Calculated properties

Compound, Space group, Case, Theory, Surface energy [J m⁻²]
Cr3Si-type Mo3Si, -, (210) surface, r2SCAN, 2.9
Ga3Hf3Nb2, P6_3/mcm, (0001) surface, r2SCAN, 2.3
chalcopyrite As2GeMg, -, (001) surface, r2SCAN+rVV10, 0.9
CoMn2Si, I-4m2, (100) surface, r2SCAN, 2.1
BNi2, I4/mcm, "(211) surface, no spin", r2SCAN, 2.4
NiAu7, Fm-3m, "(211) surface, no spin", r2SCAN, 1.1
AlCoGe, Pnma, (010) surface, r2SCAN, 1.5
GeLa2MgO6, R-3, (02-21) surface, r2SCAN, 1.4